1. F-modified Cu(111) (9.1 F nm⁻² added to the bare surface), recoil ejection of CuF from the surface, kick along the outward normal to the group CuF as a whole with ligands that it shared with its neighbours, which has 9 Cu-Cu, 1 Cu-F and 2 F-Cu bonds to the surface and whose Cu lies 1.33 Å below the highest atom, 0.66 nm² cell at 0 K, one trajectory after a recoil of 6.213 eV: r2SCAN molecular dynamics (remark: may be off, as the trajectory didn't conserve energy well) kinetic energy of the CuF centre-of-mass motion normal to the surface after 14.7 fs 5.36 eV, kinetic energy of the CuF centre-of-mass motion normal to the surface after 29.21 fs 4.24 eV, kinetic energy of the CuF centre-of-mass motion normal to the surface after 46.89 fs 3.40 eV, kinetic energy of the CuF centre-of-mass motion normal to the surface after 64.09 fs 2.73 eV, kinetic energy of the CuF centre-of-mass motion normal to the surface after 85.97 fs 2.00 eV, kinetic energy of the CuF centre-of-mass motion normal to the surface after 112.09 fs 1.54 eV